Computed values

CMnO3 in P2/c by the RPA on formation and cohesion (on r2SCAN's orbitals) => cohesive energy E_coh from ACFDT-RPA 5.13 eV atom⁻¹
ThP2S6 in P42/m by hybrid DFT (HSE06) => formation energy from the elements -0.97 eV atom⁻¹
Hf4TiC5 in R-3m by DFT (r2SCAN) => bulk modulus B0 246 GPa
Mn3NiO12Y4 in P-1, (1 1 2) surface plane by DFT (r2SCAN) => surface energy γ 1.34 J/m^2
CdIn4Sb4S in R3m by DFT (r2SCAN) => volume 33.4 Å³/atom
Fe4HfMn in F-43m by DFT (r2SCAN) => net spin moment 1.92 Bohr magnetons per atom
AcNiZn2 in Cmcm by DFT (r2SCAN) => net spin moment 0.00 Bohr magnetons per atom
Heusler GeLiNi2 by ab initio molecular dynamics (r2SCAN, at a learned potential's melting point) => volume per atom of the crystalline phase at the predicted melting temperature (DFT-MD) 11.75 Å³/atom